Calculated properties

| Compound | Space group | System | Theory | Remark | Result |
|---|---|---|---|---|---|
| ScZrSe$_3$ | P$\bar{6}$c2 | - | r²SCAN | - | lattice constant a 6.616 Å; lattice constant c 6.429 Å; density 5.085 g/cm³; mean distance to the nearest neighbour 2.721 Å; mean distance from Se to its 4 nearest neighbours 2.724 Å |
| Ca$_4$Ni$_4$OF$_{23}$ | P1 | - | GGA-PBEsol | - | computed widest gap near the Fermi level 0.501 eV; computed gap between filled and empty levels 0.501 eV |
| Mg6AuGa | I4/mmm | (100) surface, 7.4 Å film | r²SCAN+D3(BJ) | - | density of states within about 0.2 eV of the Fermi level 0.320 states/eV per atom |
| Ti$_8$Si$_2$CN$_3$ | Cm | - | GGA-PBEsol | - | energy of formation -1.32 eV/atom |
| V$_2$MoSi(110) | Ama2 | thickness t = 5.8 Å | GGA-PBEsol | - | surface energy 3.01 J/m2 |
| Hg$_2$Zn$_6$S$_5$Se$_3$ | R3m | neutral missing sulfur atom (v$_{\mathrm{S}}$) (site 1 of 5), 48-atom simulation cell, with respect to the elemental phases | optPBE-vdW | doubtful: it includes the strain energy of another functional's geometry | defect formation energy 0.33 eV |
| In$_{12}$Ga$_3$Si$_2$N$_{13}$ | P1 | dopants close together | r²SCAN | - | interaction energy of the pair (negative for attraction) -2.889 eV |
| Ba2Pd4ZnIn3 | C222 | neutral Pd vacancy (site 2 of 3), 30-atom cell, from the pure elements | HSE | doubtful: it includes the strain energy of another functional's geometry | defect formation energy 1.24 eV |